DFT results

Formula; Symmetry; Theory; Result
Cs2GaCrF6; No. 225; HSE06; calculated smallest direct band-gap energy Eg,dir 5.07 eV
Ca2HfZrO6; No. 14; HSE06; "calculated smallest direct band-gap energy Eg,dir 5.86 eV; calculated band gap including spin-orbit coupling 5.83 eV; calculated smallest same-k valence-to-conduction gap with SOC 5.83 eV"
Gd2US5; No. 62; HSE06; calculated smallest direct band-gap energy Eg,dir 1.61 eV
TlNF; P21/c; HSE06; "calculated smallest direct band-gap energy Eg,dir 4.38 eV; calculated band gap including spin-orbit coupling 4.19 eV; calculated smallest same-k valence-to-conduction gap with SOC 4.27 eV"